Calculated properties

Mo2Ru7Co3 in Pm, #6 (+4.5% shear deformation between [100] and [010]) was studied in HSE06, where its computed energy band gap equals 0.0 eV. Within r2SCAN, RhAl3 in P63/mmc, #194 (remark: doubtful: two programs disagree under PBEsol) is found to have an index of refraction at 193 nm of 1.938. Within HSEsol, an atomically thin sheet of ScGeBiTe4 (in-plane strain: +1.5%, biaxial) is found to have a computed lowest direct band-gap energy E_dir of 1.180 eV and a harmonic mean of the directional hole effective masses of 0.505 m0. Ru3NiAl4 in Cmmm, #65 (under uniaxial strain of +0.8% in the [001] direction) was studied in r2SCAN, where its electronic density of states near the Fermi level (within about 0.2 eV) equals 0.481 states/eV per atom, its strain energy Es equals 0.654 meV atom⁻¹ and its axial stress under uniaxial loading (tensile positive) equals 2.039 GPa. Rh3CoCu6Al2 in Cm was studied in HSE03, where its magnetic moment equals 0.2 μB per atom. BeSiSb2 in Fdd2, #43 was studied in TM, where its computed energy band gap equals 0.4 eV. K2TiBr6 (potassium hexabromotitanate) in I4/m, #87 was studied in r2SCAN, where its computed lowest direct band-gap energy E_dir equals 1.887 eV. Within MACE-MPA-0 (machine-learned potential), In2Ga3As5 in Imm2 is found to have a G_VRH of 25.13 GPa, an E_Hill of 65.51 GPa, a ν_VRH of 0.303, a Vickers hardness HV from an empirical formula of 3.795 GPa, a polycrystalline P-wave velocity of 4.145 km/s and a polycrystalline transverse sound velocity of 2.202 km/s. wurtzite mercury sulfide in P63mc, #186 was studied in PET-OMat-S (machine-learned potential), where its K0 equals 50 GPa. Experiment gives HgS (cinnabar) a bulk modulus of 19.4 GPa (isothermal, powder XRD). Ni3Cu3Ga2 in Pmmm, #47 was studied in HSE06, where its lowest zone-center optical phonon frequency (negative if imaginary) equals 129.9 cm-1. Within r2SCAN, Ca2LaBiO6 in R-3, #148 is found to have a cell volume per atom of 15 A^3/atom. Within rev-vdW-DF2, Au2CoSn in Fm-3m (remark: not the ground state) is found to have a cell volume per atom of 17 A^3/atom. ordered Ta0.5Nb0.5I3Br in C2, #5 (under uniaxial strain of +1.5% in the [010] direction) was studied in r2SCAN+D3(BJ), where its strain energy Es equals 1.614 meV atom⁻¹ and its axial stress under uniaxial loading (tensile positive) equals 0.977 GPa. Within PBEsol, CrFe5Pt in R3m, #160 is found to have a ΔHf of 0.1 eV atom⁻¹. C2Cl4N3P in Cmcm was studied in r2SCAN+D4, where its cell volume per atom equals 19 A^3/atom. Within optB86b-vdW+U, chalcopyrite CuAlSe2 in I-42d (-1.5% biaxial strain in the (100) plane) is found to have an electron effective mass of 0.14 m0.